formula, space group, system, functional, remark, calculated smallest direct gap [eV]
MgCd₃Hg₂Te₆, "P3m1, trigonal", under uniaxial strain of +1.2% in the [11̄00] direction, PBEsol, doubtful: the gap is so narrow that the bands may be crossed or inverted, 0.088
CsGaGeSeS₃, "P1, triclinic", -, r2SCANh, -, 2.606